Calculated properties

Task: estimate the optPBE-vdW result for tetragonal Al₂Cu₃Ta (#123).
Answer: formation energy -0.13 eV/atom

Task: estimate the HISS result for Ti5Pt3 (P-4m2).
Answer: calculated band gap 0.00 eV

Task: estimate the GAM result for cubic CoCrTa₂ (#225) (same cell size and shape as Ta₂CrRu).
Answer: density of states within about 0.2 eV of the Fermi level 0.775 states/eV per atom, mean Fermi velocity 2.525 10⁵ m/s, spin polarisation near the Fermi level 33.80 % and largest spin moment on one atom 1.373 μB

Task: estimate the DFT-PBEsol result for TiRuSi (Pnma) (remark: without LO-TO splitting).
Answer: highest zone-center phonon frequency 439 cm-1